First-principles data

- ThNiSi (space group I41md), (110) surface, 5.7 Å film: DFT (r2SCAN) surface energy 1.60 J/m2
- Ba2AlSiP (space group P21/m, monoclinic), (010) face, 17.3 Å slab: optB88-vdW (remark: doubtful: it includes the strain energy of another functional's geometry) surface energy 0.84 J/m2
- CoAg (space group P-3m1, trigonal): DFT (PBEsol) lowest optical phonon at the zone centre (negative if imaginary) 55.08 cm⁻¹
- Ti2PdNi2 (space group P4/mbm, tetragonal), (100) face, 6.7 Å slab: AM05 (remark: doubtful: it includes the strain energy of another functional's geometry) surface energy 2.62 J/m2